- ordered Ta0.5Nb0.5 (P4/nmm, no. 129), P4/nmm order with 25% unlike pairs: DFT (PBE) lattice parameter a 3.313 angstrom, length of lattice vector c 13.26 angstrom, ρ_calc 12.50 g/cm3, average nearest-neighbor distance ⟨d_NN⟩ 2.866 angstrom
- BiSbSTe2 (Cm, no. 8), -0.8% biaxial strain in the (100) plane: PBE+D3(BJ) lattice parameter a 19.76 angstrom, lattice parameter b 4.160 angstrom, length of lattice vector c 7.216 angstrom, ρ_calc 6.975 g/cm3, average nearest-neighbor distance ⟨d_NN⟩ 2.911 angstrom, distance from sulfur to the closest atom in its first coordination shell 2.694 angstrom
- Cu3Se2 (P-421m), +2.25% biaxial strain in the (001) plane: DFT (PBEsol) lattice parameter a 6.376 angstrom, length of lattice vector c 4.217 angstrom, ρ_calc 6.754 g/cm3, average nearest-neighbor distance ⟨d_NN⟩ 2.420 angstrom, distance from selenium to the closest atom in its first coordination shell 2.393 angstrom, first-shell Se bond distance (max.) 2.527 angstrom; vs lab value: unstrained Cu3Se2 (umangite, tetragonal, P-421m): a = 6.402, c = 4.276 Å, density = 6.604 g/cm³ (298 K, natural mineral)
- ZrMn6Al3As3 (P-6m2, no. 187): DFT (PBEsol) lattice parameter a 4.998 angstrom, length of lattice vector c 8.266 angstrom, ρ_calc 6.747 g/cm3, average nearest-neighbor distance ⟨d_NN⟩ 2.532 angstrom, distance from arsenic to the closest atom in its first coordination shell 2.493 angstrom, first-shell As bond distance (max.) 2.835 angstrom